At the PBE+D3(BJ) level, GeSSe in P3m1, no. 156 (uniaxially strained by +1% along [1-100]) shows a lattice parameter a of 3.537 Å, a unit-cell parameter c of 5.827 Å, a theoretical density of 4.863 g/cm³, an avg. NN distance rNN of 2.479 Å, a shortest bond length from Ge to its first coordination sphere of 2.451 Å and a d_max from Ge to its first coordination shell of 2.546 Å. As measured, unstrained GeSSe (α) has a density of 4 g/cm³.
At the HSE06@PBE level, Ga3AsP2O12 in C2, no. 5 ((100) in-plane biaxial strain of -0.8%) shows a computed band gap of 5.92 eV.
According to PBE, CoRu2Cu in P-6m2 has a theoretical density of 10.54 g/cm³, an avg. NN distance rNN of 2.556 Å, a lattice parameter a of 2.638 Å, a unit-cell parameter c of 8.486 Å and an average distance from the Ru site to its 12 nearest neighbors of 2.625 Å.
At the LDA level, BaCo2AsPO8 in R3, no. 146 ((0001) in-plane biaxial strain of -3%) (remark: doubtful) shows a DOS within ~0.4 eV of EF of 0.298 states/eV per atom and a near-EF spin polarization of -98.57 %.